Simulation summary

Ca₃AlO in Pm-3m, no. 221, +1% uniaxial strain along [110] by MACE-MPA-0 (machine-learned potential) → energy relative to the unstrained cell 0.550 meV/atom, uniaxial stress, positive in tension 0.763 GPa
Mg4STe3 in Cm, +2% biaxial strain in the (001) plane by r²SCAN → energy relative to the unstrained cell 3.895 meV/atom, mean in-plane stress, positive in tension 1.009 GPa
In2GaN3 in P-3m1, +1.5% uniaxial strain along [0001] by LDA → energy relative to the unstrained cell 2.649 meV/atom, uniaxial stress, positive in tension 5.520 GPa
B20 RuGe, +2.25% biaxial strain in the (111) plane, other dimensions held by r²SCAN → energy relative to the unstrained cell 19.18 meV/atom, mean in-plane stress, positive in tension 8.973 GPa
W₅Mo₄ in I4/mmm, no. 139, -3% biaxial strain in the (100) plane, other dimensions held by EAM (force field) → energy relative to the unstrained cell 64.35 meV/atom, mean in-plane stress, positive in tension -22.77 GPa
GeSi₂ in Imma, no. 74, -0.5% uniaxial strain along [010] by GFN1-xTB (tight binding) → energy relative to the unstrained cell 0.203 meV/atom, uniaxial stress, positive in tension -0.574 GPa
hexagonal InGaO3 in P63/mmc, -0.8% biaxial strain in the (11-20) plane by PET-OMat-S (machine-learned potential) → energy relative to the unstrained cell 1.166 meV/atom, mean in-plane stress, positive in tension -1.962 GPa
SrMg₂As₂ in P-3m1, no. 164, +3% uniaxial strain along [0001] by GGA-PBEsol → energy relative to the unstrained cell 5.326 meV/atom, uniaxial stress, positive in tension 2.339 GPa
BaTa₂As₂O₁₁ in R-3m, no. 166, +1.2% biaxial strain in the (11-20) plane by GGA-PBEsol → energy relative to the unstrained cell 1.959 meV/atom, mean in-plane stress, positive in tension 1.663 GPa
ScAl₂CNO in R-3m, no. 166, -3% uniaxial strain along [11-20] by GGA-PBEsol → energy relative to the unstrained cell 10.18 meV/atom, uniaxial stress, positive in tension -9.785 GPa
ordered AlP₀.₆As₀.₄ in R3m, no. 160, -2.4% biaxial strain in the (0001) plane by r2SCAN-L → energy relative to the unstrained cell 15.46 meV/atom, mean in-plane stress, positive in tension -4.850 GPa
Be₃ZnSe₄ in P-43m, no. 215, +0.5% biaxial strain in the (110) plane by GFN1-xTB (tight binding) → energy relative to the unstrained cell 0.496 meV/atom, mean in-plane stress, positive in tension 0.840 GPa
zinc-blende ZnS in F-43m, +2% uniaxial strain along [001], other dimensions held by GGA-PBEsol → energy relative to the unstrained cell 2.238 meV/atom, uniaxial stress, positive in tension 2.098 GPa
ordered Mg₀.₂₅Cd₀.₇₅Te in Pmm2, no. 25, +1.2% shear strain between [001] and [010] by r²SCAN → energy relative to the unstrained cell 0.306 meV/atom, shear stress 0.234 GPa
Rh₃Sn in I4/mmm, no. 139, -2% biaxial strain in the (100) plane by SevenNet-l3i5 (machine-learned potential) → energy relative to the unstrained cell 5.871 meV/atom, mean in-plane stress, positive in tension -3.230 GPa
CdZnSnSe4 in I-4, +1% biaxial strain in the (001) plane by PBEsol+D3(BJ) → energy relative to the unstrained cell 0.703 meV/atom, mean in-plane stress, positive in tension 0.451 GPa
TiAl3-type VPd₃, -2% biaxial strain in the (001) plane by MACE-MPA-0 (machine-learned potential) → energy relative to the unstrained cell 9.188 meV/atom, mean in-plane stress, positive in tension -5.231 GPa
BaMg2O3 in Immm, +1.6% biaxial strain in the (100) plane by SG4 → energy relative to the unstrained cell 3.508 meV/atom, mean in-plane stress, positive in tension 2.868 GPa
CuBiOTe in P4/nmm, no. 129, +1.5% uniaxial strain along [100], other dimensions held by HSE06 → energy relative to the unstrained cell 1.887 meV/atom, uniaxial stress, positive in tension 2.042 GPa
ordered Al₀.₅In₀.₅SiS₃ in Cm, no. 8, -1.2% uniaxial strain along [100] by MACE-MPA-0+D3(BJ) (machine-learned potential) → energy relative to the unstrained cell 0.466 meV/atom, uniaxial stress, positive in tension -0.620 GPa
Si₅C₃ in I-42m, no. 121, +3% uniaxial strain along [001], other dimensions held by r²SCAN → energy relative to the unstrained cell 10.32 meV/atom, uniaxial stress, positive in tension 8.855 GPa
TeSe₂ in C2/m, no. 12, -3% biaxial strain in the (100) plane by LDA → energy relative to the unstrained cell 12.87 meV/atom, mean in-plane stress, positive in tension -2.312 GPa
ordered Al₂CS₀.₅Se₀.₅ in I-4, no. 82, +3.6% shear strain between [100] and [001] by TM → energy relative to the unstrained cell 5.945 meV/atom, shear stress 3.384 GPa
Y₂CN₂O₂ in P-3m1, no. 164, +6.75% shear strain between [11-20] and [1-100] by SevenNet-l3i5 (machine-learned potential) → energy relative to the unstrained cell 9.076 meV/atom, shear stress 2.986 GPa
B₃NP₂ in Imm2, no. 44, +1.2% uniaxial strain along [001] by GGA-PBEsol → energy relative to the unstrained cell 1.591 meV/atom, uniaxial stress, positive in tension 4.562 GPa
LaAuSe₂ in C2/m, no. 12, -3% biaxial strain in the (001) plane by GGA-PBEsol → energy relative to the unstrained cell 8.038 meV/atom, mean in-plane stress, positive in tension -1.524 GPa
AlB2N3 in Cm, -3% uniaxial strain along [100], other dimensions held by r2SCAN+rVV10 → energy relative to the unstrained cell 7.079 meV/atom, uniaxial stress, positive in tension -8.540 GPa
ordered In₀.₂₅Ga₀.₂₅Al₀.₅P in P-42m, no. 111, +0.8% uniaxial strain along [001] by GFN1-xTB (tight binding) → energy relative to the unstrained cell 0.266 meV/atom, uniaxial stress, positive in tension 0.481 GPa
ordered TiPtGe₀.₅Si₀.₅ in R3m, no. 160, -1.5% uniaxial strain along [0001] by GGA-PBEsol → energy relative to the unstrained cell 2.881 meV/atom, uniaxial stress, positive in tension -3.550 GPa
rock-salt GaN, +2% uniaxial strain along [001], other dimensions held by PET-MAD-S 1.6 (machine-learned potential) → energy relative to the unstrained cell 3.934 meV/atom, uniaxial stress, positive in tension 6.483 GPa
Ba3PtO4 in I4/mmm, -1% biaxial strain in the (001) plane by BEEF-vdW → energy relative to the unstrained cell 3.518 meV/atom, mean in-plane stress, positive in tension -2.882 GPa
AgHg₂GaS₄ in I-42m, no. 121, +2% biaxial strain in the (001) plane, other dimensions held by r²SCAN → energy relative to the unstrained cell 7.563 meV/atom, mean in-plane stress, positive in tension 2.438 GPa